Calculated properties

| Formula | Space group | System | Theory | Remark | Result |
|---|---|---|---|---|---|
| Mo(CO)6 adsorbed on a free monolayer of h-BN | - | coverage 0.74 per nm², intact | r2SCAN+rVV10 | - | surface deformation energy 0.00 eV; E_def(adsorbate) 0.01 eV; interaction energy of the deformed adsorbate and surface -0.39 eV; E_ads,nl (nonlocal dispersion part of the adsorption energy) -0.29 eV |
| excess carbon atom in a-Ti₄₂C₁₇N₄₁ | - | in one cell, at the highest saddle of the easiest endless path, with nearby atoms N 2.03, Ti 2.05, Ti 2.08, Ti 2.10, Ti 2.21, N 2.27, Ti 2.30 Å away, without zero-point energy | r2SCAN meta-GGA | not checked against measurements; the glass itself settled at a site, which makes this unsure; a most stable site has a host atom moved to another place, and a lower one may have been missed; an unconverged hop may be higher; exchange with the host's own atoms wasn't searched, and may be easier; for H in metallic glasses such barriers are mostly above the measured ones; a learned potential made the glass | activation energy of the diffusion coefficient 3.20 eV |
| amorphous gallium-zinc oxide (1:1 Ga:Zn) | - | Ga atom (bonded to 4 O; 3.68 Å from the defect) at an O vacancy (charge +2; the missing O was bonded to 2 Ga and 1 Zn; nearest metals Ga at 2.0 Å, Ga at 2.1 Å, Zn at 2.1 Å, Ga at 2.2 Å and Ga at 3.2 Å) | LAK on r2SCAN geometries | such values missed their lab check; a learned potential made the glass; includes a lasting rearrangement of the glass | NQCC C_Q for Ga-71 -14.0 MHz |
| otherwise H-covered Si(001)-2×1 | - | reaction Ga(CH3)2* + H* → GaCH3* + CH4(g) (elimination from an adsorbed fragment; the group's CH3 leaves with the other site's H) at neighbouring atoms of two dimers in one row (Ge-Ga(CH3)2 and Ge-H), 2.36 nm² cell | transition-state theory on r2SCAN+rVV10 | not checked against measurements | base-10 logarithm of the rate constant in s⁻¹ for crossing the activation barrier at 400 °C 0.9; base-10 logarithm of the rate constant in s⁻¹ for crossing the activation barrier at 600 °C 3.6; base-10 logarithm of the rate constant in s⁻¹ for crossing the activation barrier at 800 °C 5.2; base-10 logarithm of the rate constant in s⁻¹ for crossing the activation barrier at 1000 °C 6.4 |
| wurtzite-phase GaN(0001) capacitor with SrO-terminated SrVO₃(001) top and bottom electrodes shorted together | - | 8 cation planes thick, cubic perovskite SrVO3 strained to fit the film, abrupt single-domain model | RPBE on r2SCAN+rVV10 geometries | the same calculation in HSE06 missed its lab check; an electrode reconstructed; sensitive to spin; carriers spilled into the film in r2SCAN+rVV10, so barriers and fields reflect a pinned band edge, not the interface; in GaN, electron barriers came out too high and hole barriers too low | n-type SBH (polarization away from the interface) 2.30 eV; electron SBH at the interface on the head side of the polarization vector -0.50 eV; hole barrier height for polarization directed away from the interface -0.30 eV; hole Schottky barrier height with polarization pointing toward the interface 2.50 eV |
| 4H-SiC | P6₃mc, No. 186 | complex formed by germanium at the silicon position and a carbon vacancy, 4H polytype, charge 0, on the C site with 4 Si at 1.89 Å and the Si site with 4 C at 1.89 to 1.90 Å | r2SCAN meta-GGA | the vacancy's electrons may be shared out unevenly | Q_Si (Bader, single atom at r = 2.2 Å from the defect centre) 2.13 e; mean Bader charge on 2 Si atoms at 2.4 Å from the defect centre 1.99 e; C Bader charge averaged over 2 atoms of the type with the lower signed value among 2 types 2.5 Å from the defect center -2.48 e; Bader charge of one C atom 2.5 Å from the defect center (higher value of the 2 types at that distance) -2.40 e; mean Bader charge on 2 C atoms at 3.1 Å from the defect centre -2.68 e; mean Bader charge on 4 Si atoms at 3.2 Å from the defect centre 2.78 e |
| Si–O bond cleavage in Si(OSiH₃)₃-OH (a cluster model of SiO₂) by F⁻ in aqueous solution | - | 3 further explicit waters, etchant at 1 mol/L, associative path | LC-ωPBE-D3(BJ)/SMD//B3LYP-D4 | this method missed its lab check | ΔG of the adduct intermediate with respect to the separate reactants at 25 °C 32.6 kJ/mol; ΔG of the product complex vs. separated reactants (25 °C) 93.0 kJ/mol |
| cleavage of the Si-C bond of Si(OH)₃-C₆H₅ by water in aqueous solution, with Si(OH)₃-C₆H₅ as a cluster model of a low-k film as made or after a plasma | - | 3 further explicit waters, in pure water, direct path with no adduct | ωB97M-V/SMD//B3LYP-D4 | this method missed its lab check; the change with temperature is unreliable | free energy of activation ΔG_act (80 °C, max. rise from reactants or any prior minimum) 176.1 kJ/mol; log₁₀(k_TST/s⁻¹) per bond (pure H₂O, 80 °C) -13.2; free energy of activation ΔG_act (160 °C, max. rise from reactants or any prior minimum) 191.3 kJ/mol; log₁₀(k_TST/s⁻¹) per bond (pure H₂O, 160 °C) -10.1 |
| Nb_6 cluster on the clean TiC(100) surface | - | lowest flat-lying form | r2SCAN+rVV10 | - | min. d(Nb–Nb), intracluster 2.38 angstrom; minimum distance to surface C atoms 2.03 angstrom; cluster charge by Bader (QTAIM) partitioning 1.79 e; net Hirshfeld spin moment of the cluster 0.8 μ_B; energy to detach the cluster from the support with its shape held frozen (positive if bound) 17.77 eV |
| cleavage of the Si-N bond in Si(NHSiH₃)(NH₂)₂-NHSiH₃ (Si3N4 cluster model) by aqueous HF in the presence of HCl | - | 3 further explicit waters, etchant at 1 mol/L, its parts already together, associative path | LC-ωPBE-D3(BJ)/SMD//B3LYP-D4 | this method missed its lab check; probably overstates the barrier, as another protonated group would leave first; ωB97M-V's Si-N barriers are far below those from measured etch rates | free energy of activation ΔG_act (25 °C, max. rise from reactants or any prior minimum) 47.2 kJ/mol; log₁₀(k_TST/s⁻¹) per bond (25 °C, [preassociated etchant] = 1 M) 4.5 |
| monoclinic Ga₂O₃ | - | complex formed by indium at the gallium position and magnesium at the gallium position, charge +1, spin 1, on the Ga site with 6 O at a mean 2.00 Å and the Ga site with 6 O at a mean 2.00 Å, about C1 symmetry, nucleus: In with 6 O at 2.07 to 2.20 Å, part of the defect, 3.66 Å from the atom with the most spin | HSE06 hybrid DFT | - | CQ(¹¹⁵In) 117 MHz; ηQ 0.26; spin density integrated over the atom's Voronoi cell 0.000 electrons; Nd↑ − Nd↓ in the atom's PAW sphere 0.001 electrons |
| α-Al₂O₃ | - | complex formed by calcium at the aluminum position and an aluminum vacancy, charge -3, spin 1/2, about C1 symmetry, nucleus: Ca with 6 O at 2.07 to 2.35 Å, part of the defect, 2.07 Å from the atom with the most spin | PBEsol on HSE06 geometries | - | ⁴³Ca quadrupolar coupling constant CQ -3.74 MHz; spin density integrated over the atom's Voronoi cell 0.015 electrons |
| cubic ZrC | Fm3̄m, No. 225 | neutral zirconium vacancy, rich limits set by the pure elements or spontaneous vacancies, ignoring other compounds | r2SCAN meta-GGA | not checked against measurements; a lower resting form isn't counted; the vacancy reconstructs | energy of formation at Zr-rich chemical potentials 7.27 eV; energy of formation at C-rich chemical potentials 6.13 eV |
| NH-terminated TiN(111) (1 ML of NH on the sites of the next N layer) | - | C atom (bonded to 3 H and Al; one of 2 alike) of intact adsorbed AlMe2(OiPr), coverage 1.08 per nm² | PBEsol ΔSCF on r2SCAN+rVV10 geometries | its lab check passed, but had no case like this; an idealized termination; the hole is probably overscreened in this small cell | C 1s binding energy (referenced to the Fermi level, calibrated to one measured line) 283.96 eV |
| gas-phase reaction TiCl₃I + HI → TiCl₂I₂ + HCl | - | - | transition-state theory with Eckart tunneling on r2SCAN-D4//ωB97X-D3(BJ) | the same calculation in ωB97M-V missed its lab check on rates | log10 of the bimolecular rate constant in cm³/(molecule·s) at 100 °C (high-pressure limit) -20.6; log10 of the bimolecular rate constant in cm³/(molecule·s) at 200 °C (high-pressure limit) -19.0; log10 of the bimolecular rate constant in cm³/(molecule·s) at 300 °C (high-pressure limit) -18.0; log10 of the bimolecular rate constant in cm³/(molecule·s) at 400 °C (high-pressure limit) -17.2 |
| In-Ga-Zn oxide (amorphous, 1:4:1 metal atomic ratio) | - | O atom (bonded to 1 In, 1 Ga and 1 Zn; 2.83 Å from the defect) at an O vacancy holding two H (charge 0; as two H on metals; the missing O was bonded to 3 Ga and 1 Zn; nearest metals Ga at 1.7 Å, Ga at 2.0 Å, Ga at 2.4 Å, Zn at 2.7 Å and Ga at 3.5 Å) | r2SCAN meta-GGA | such values missed their lab check; a learned potential made the glass | ¹⁷O C_Q 5.16 MHz; asymmetry parameter η of the electric field gradient tensor 0.58 |